1. Hg5S4Se [#119]: Stillinger-Weber (force field) (remark: without LO-TO splitting) highest Γ-point phonon frequency 347 cm-1